DFT results

According to r2SCAN+rVV10, a single Si adatom on α-quartz SiO2(0001) with 9.7 geminal silanols per nm² (remark: the adatom is only metastable, as it can react with the surface) has a nearest-neighbour distance to O at the preferred adsorption site of 1.98 Å, a height above the topmost atom of the clean surface at the most stable adsorption site of 1.64 Å, a Bader charge at the most stable site of 0.16 e and a magnitude of the adatom's Hirshfeld magnetic moment (spin only) at the lowest-energy site of 1.57 μB.
According to r2SCAN+rVV10, Ti single adatom on anatase TiO2 (101), no adsorbates (remark: the program warned about an electronic state) has a nearest-neighbor O distance at the saddle point of the minimum-barrier hop of 1.84 Å, an adatom z coordinate at the saddle point of the easiest hop, with the clean surface's topmost atom at z = 0 of 0.48 Å, a q_Bader(TS), lowest-barrier hop of 1.69 e and a magnitude of the adatom's Hirshfeld magnetic moment (spin only) at the easiest hop's transition state of 0.01 μB.